1. SiO2 in Pna2_1, (010) facet, 14.1 Å film: HSE06@PBE calculated bandgap 5.68 eV [measured: bulk SiO2 (quartz, P3121): band gap = 9.0 eV (approximate)]